CuHf2Sb3 (space group #115), Pb_Cu, 1 in 4 by GGA-PBE => a-axis lattice constant 3.955 angstrom, c-axis length 8.655 angstrom, average distance from the dopant site to its 8 nearest neighbors 3.007 angstrom, atomic volume change ΔΩ/Ω0 2.791 %
rock-salt hafnium carbide(001), 18.4 Å film by WC => vacuum work function 3.98 eV [experiment: HfC (Fm-3m): work function 3.4 eV]
silver arsenide (Ag3As) (space group #194), (0001)-oriented surface, 9.6 Å film by RPBE => theoretical band gap Eg 0.00 eV
ordered Na0.5Li0.5C (space group #5), neutral H_i, 24-atom cell by GGA-PBE => largest displacement of a host atom 0.386 angstrom
Pt3Se4Te2 (space group #156), Fe_Pt (site 3 of 3), 1 in 12 by rev-vdW-DF2 => density of states N(E) averaged over approximately EF ± 0.4 eV 0.363 states/eV per atom, spin polarization near the Fermi level -11.14 %, total magnetic moment per cell 0.618 Bohr magnetons, maximum atom-resolved spin moment 0.701 Bohr magnetons
polar orthorhombic hafnium oxide (space group #29) by HSE06@PBE => theoretical largest gap near EF 6.301 eV, theoretical occupied-unoccupied gap 6.301 eV [experiment: HfO2 (amorphous): band gap 5.7 eV (electron energy loss spectroscopy)]
rock-salt zinc oxide(110) (space group #225), 10.6 Å film by GGA-PBE (remark: doubtful: it includes the strain energy of another functional's geometry) => specific surface energy 1.39 J/m2
ordered Si0.125Ge0.875 (space group #38), C_Ge (site 4 of 5), 1 in 28 by optB86b-vdW (remark: doubtful: it includes the strain energy of another functional's geometry) => substitution energy E_sub 2.13 eV
LiAg2 (space group #164), Ni_Ag, 1 in 18 by vdW-DF-cx (remark: doubtful) => density of states N(E) averaged over approximately EF ± 0.4 eV 0.347 states/eV per atom
Si3C (space group #115), under +1.2% of biaxial strain in the (001) plane by GGA-PBEsol => a-axis lattice constant 3.454 angstrom, c-axis length 4.961 angstrom
ordered Ta0.8Nb0.2C(100) (space group #12), 9.1 Å film by GGA-PBE => specific surface energy 3.29 J/m2
TaNb3O10 (space group P1) by GGA-PBEsol => E_f -2.75 eV atom⁻¹
titanium nitride (TiN), Sn_Ti, 1 in 16 by DFT-LDA => density of states N(E) averaged over approximately EF ± 0.4 eV 0.384 states/eV per atom
delafossite AuAlO2 (space group #166), F_O, 1 in 14 by GGA-PBE => a-axis lattice constant 2.916 angstrom, c-axis length 19.06 angstrom, average distance from the dopant site to its 4 nearest neighbors 2.127 angstrom, atomic volume change ΔΩ/Ω0 1.955 %
cesium hexafluorobromate (CsBrF6) (space group #148), (11-20)-oriented surface, 4.0 Å film by r2SCAN+D3(BJ) (remark: doubtful: it includes the strain energy of another functional's geometry) => specific surface energy 0.14 J/m2
CdZnTe2 (space group P3m1) by r2SCAN+D3(BJ) (remark: doubtful: it includes the strain energy of another functional's geometry) => E_f -0.50 eV atom⁻¹
WMoTe4 (space group P-3m1), neutral Mo interstitial, 36-atom cell, from the pure elements by MACE-MPA-0 (machine-learned potential) (remark: doubtful: it includes the strain energy of another functional's geometry) => formation enthalpy 3.01 eV
AgSe (space group F-43m), (110) surface, 10.3 Å film by GGA-PBEsol => mean nearest-neighbour (NN) spacing 2.508 angstrom, distance between the top and bottom atomic planes of the slab 8.675 angstrom, shortest interatomic distance d_min 2.496 angstrom
WMoSe3Te (space group #156), I_Te (next to 3 Mo), 1 in 6 by GGA-PBE (remark: doubtful) => total magnetic moment per cell 0.197 Bohr magnetons, maximum atom-resolved spin moment 0.053 Bohr magnetons
InCu3O2 (space group #166) by GGA-PBE => volume per atom 16.6 A^3/atom
ZrTi2N3(10-10) (space group #164), 8.0 Å film by GGA-PBEsol => vacuum work function 4.05 eV
SrAg2Si2 (space group #139), neutral Si_i, 25-atom cell, from the pure elements by RPBE+D3 (remark: doubtful: it includes the strain energy of another functional's geometry) => formation enthalpy 2.85 eV
Sc2Cd2InGaC4 (space group #121) by r²SCAN (remark: doubtful: the cell and its end members may not have kept one structure) => alloy formation enthalpy from the P-4m2 parent compounds ScCdInC2 and ScCdGaC2 -3.864 meV atom⁻¹
marcasite iron ditelluride(010) (space group #58), 15.2 Å film by DFT-LDA (remark: doubtful) => specific surface energy 1.20 J/m2